First-principles data

GaTaO4 (F-43m) by DSH => calculated smallest direct gap 9.335 eV
aluminum, -3.6% uniaxial strain along [111] by r2SCAN (remark: doubtful: the cell may not be fully relaxed) => resistivity at 300 K 1.9 μΩ cm [measured: unstrained Al (fcc, Fm-3m): resistivity 2.82 μΩ cm (293 K)]
BaLaCd₂Zn₂ (P3̄m1), on the lattice of BaLaAu2Zn2 by r2SCAN => density of states within about 0.2 eV of the Fermi level 1.043 states/eV per atom, Drude plasma energy (mean over directions) 3.748 eV, Drude plasma energy (in the basal plane) 4.261 eV, Drude plasma energy (along c) 2.413 eV, resistivity times mean free path, ρλ (mean over directions) 15.07 10⁻¹⁶ Ω m², resistivity times mean free path, ρλ (in the basal plane) 12.53 10⁻¹⁶ Ω m²
VIr₂Rh (P4/mmm) by optB88-vdW => volume 14.0 Å³/atom
Cd₃ZnS₃Te (Pm), +1% biaxial strain in the (010) plane, other dimensions held by MACE-MPA-0+D3(BJ) (machine-learned potential) => energy relative to the unstrained cell 1.895 meV/atom, mean in-plane stress, positive in tension 1.140 GPa
CdZn4S3Se2 (R3m) by r2SCAN+D3(BJ)-ATM => electron effective mass 0.16 m_e
Cu₂SiSe₃ (Imm2) by PET-OMAD-S (machine-learned potential) => bulk modulus 73 GPa
BaCaNi (P21/m), +1% uniaxial strain along [100] by r2SCAN => volume 35.4 Å³/atom
SrPtGe₂ (R3̄m) by r2SCAN => density 8.136 g/cm³, mean distance to the nearest neighbour 2.720 Å, lattice constant a 4.229 Å, lattice constant c 16.91 Å, mean distance from the Pt site to its 6 nearest neighbours 2.572 Å
NaAuPbTe2 (P2/c) by PBEsol => elastic Debye temperature 121.7 K
InCrO₂ (R3̄m) by PBEsol => volume 12.6 Å³/atom
RbLi₂P (R3̄m) by r2SCAN => formation energy -0.66 eV/atom
InGaAl₂N₄ (Amm2), -1% biaxial strain in the (001) plane by PBEsol => volume 11.8 Å³/atom
GdGaAl3 (I4mm) by PBEsol => volume 19.2 Å³/atom
ZrTiP₂O (C2/m) by SevenNet-0 (machine-learned potential) => volume 16.9 Å³/atom
wurtsalt ZnZrN2 (P3m1), +3% biaxial strain in the (0001) plane, other dimensions held by HSE06 => calculated band gap 3.18 eV